vdW-DF-cx gives Al₃B₃N₃SbP₂ (P6̄2m, #189) (remark: doubtful: it includes the strain energy of another functional's geometry) a mixing energy relative to AlBNP and AlBNSb in the P6̄m2 structure of -53.53 meV atom⁻¹.